Calculated properties

VIr3 (P63/mmc)
functional: HSE06 hybrid DFT
energy of formation: -0.6 eV per atom

monoclinic Ti2ZrPb3O9 (Pm)
functional: DFT-LDA
remark: doubtful: it includes the strain energy of another functional's geometry
energy of formation: -2.7 eV per atom